YAcS3 (space group Cmcm)
functional: r²SCAN
formation energy: -2.50 eV per atom

K4MgTe3O12 (space group R-3m), neutral K vacancy defect
functional: r²SCAN
energy of a vacancy of the least electronegative element: 4.09 eV
change of the net moment by a vacancy: 0.95 μB

MgZr2H6 (space group P-3m1)
functional: r²SCAN
formation energy: -0.51 eV per atom

Cs4CaSb2 (space group R-3m)
functional: PBE
net magnetic moment: 0.00 μB per atom

NaCr2O4 (space group P21/m)
functional: r2SCAN+U
density: 3.89 g/cm³
energy above competing phases: 58 meV/atom
states at Fermi level: 0.38 per eV per atom

Gd2MgSi2 (space group P4/mbm)
functional: r²SCAN
largest atomic moment: 7.16 μB
magnetisation: 0.00 T
size of the spin polarisation at Fermi level: 0.0 %
lead of parallel spins over the best other order: -28 meV per magnetic atom

U2PN2 (space group P-3m1)
functional: r²SCAN
energy given off in reacting with ice: 1.11 eV per molecule

CrMo2O5 (space group P-1)
functional: r2SCAN+U
volume: 11.4 Å³ per atom

CsBaBi (space group P63/mmc)
functional: r2SCAN+rVV10
density: 6.15 g/cm³
cohesive energy: 2.79 eV/atom

AuScO2 (space group P63/mmc)
functional: r²SCAN
formation energy: -2.43 eV per atom

KH3PO4Cl (space group P63mc)
functional: r2SCAN+rVV10
calculated least direct gap: 5.94 eV

La2CoO4 (space group I4/mmm)
functional: r2SCAN+U
energy above competing phases: 21 meV/atom

Al3C2N3 (space group Cm)
functional: PBE
formation energy: -0.35 eV per atom

K2AlNbO5 (space group P-6m2)
functional: r²SCAN
formation energy: -2.75 eV per atom

wurtzite-derived Mg2SbN3
functional: r²SCAN
bulk modulus: 125 GPa

Fe5O6Cl3 (space group P-3m1)
functional: r²SCAN
net magnetic moment: 0.00 μB per atom

MgMn2 (space group P63/mmc)
functional: r²SCAN
largest atomic moment: 3.73 μB
magnetisation: 0.00 T
size of the spin polarisation at Fermi level: 0.0 %
lead of parallel spins over the best other order: -229.9 meV per magnetic atom

HfMoI2Br5 (space group Pc)
functional: r2SCAN+U+rVV10
net magnetic moment: 0.00 μB per atom

Fe2Cr5S8 (space group P-3m1)
functional: PBE
volume: 15.6 Å³ per atom

NiVO(OH)4·H2O (space group P1)
functional: r2SCAN+U+rVV10
net magnetic moment: 0.00 μB per atom

Zr2TiO3 (space group P-62m)
functional: PBE
formation energy: -2.59 eV per atom

K5HCl4 (space group I4/m)
functional: HSE06
calculated least direct gap: 5.50 eV

PON (space group R32)
functional: PBE
volume: 14.5 Å³ per atom

Np2Mo3Si4 (space group P21/c)
functional: r²SCAN
density: 9.49 g/cm³
energy above competing phases: -66 meV/atom
cohesive energy: 5.48 eV/atom
states at Fermi level: 0.55 per eV per atom

Li2ThMn4Ge4 (space group I4/mmm)
functional: r²SCAN
density: 6.22 g/cm³
energy above competing phases: 30 meV/atom
cohesive energy: 3.81 eV/atom
states at Fermi level: 0.37 per eV per atom

LuTaO4 (space group Cmc21)
functional: HSE06
net magnetic moment: 0.00 μB per atom

RbVWBr6 (space group P3m1)
functional: r²SCAN
net magnetic moment: 0.00 μB per atom

NiFeO(PO4) (space group C2/c)
functional: HSE06
band gap by HSE06: 3.12 eV

LiTlTe (space group Pnma)
functional: r2SCAN+rVV10
density: 6.93 g/cm³
cohesive energy: 2.90 eV/atom

K3Ni2F8 (space group Cmmm)
functional: r2SCAN+U
volume: 14.7 Å³ per atom

KFeO2 (space group Ima2)
functional: BEEF-vdW
net magnetic moment: 0.00 μB per atom

Rb2AuSb (space group Cmcm)
functional: r2SCAN+rVV10
density: 5.56 g/cm³
energy above competing phases: -36 meV/atom
cohesive energy: 2.64 eV/atom